| Crystal | Symmetry | Theory | Result |
|---|---|---|---|
| Sr3PbS4 | Pmmm | DFT (r2SCAN) | electron DOS mass 1.567 mₑ; smallest principal value of the conduction-band effective mass tensor 0.096 mₑ; maximum directional electron effective mass 11.431 mₑ; interband spacing to the next-higher band at the electron band edge 0.68 eV; density of states effective mass of holes mdh 0.609 mₑ; hole effective mass in the lightest direction 0.216 mₑ |
| AgInSiTe4 | Pc | r2SCAN+rVV10 | density ρ 5.70 g cm⁻³; ΔE vs. competing phases 5 meV/atom; cohesive energy (E_coh) 3.18 eV atom⁻¹ |